{"formula": "densified non-crystalline SiO₂", "case": "one CO2 molecule, passing through a ring of 8 Si and 8 O at one periodic cell's bottleneck, centred 1.85 Å from the nearest atom of the undisturbed structure, closest contact 2.39 Å between C of the gas and O of the glass", "xc": "r2SCAN+rVV10", "remark": "the glass is a bond-switching model", "length of the hop over the barrier [Å]": 1.8, "largest net move of an atom of the glass in the hop over the barrier [Å]": 0.4, "barrier of that single hop from its shallower side (at coarser settings) [eV]": 0.28, "barrier of that single hop from its deeper side (at coarser settings) [eV]": 0.76}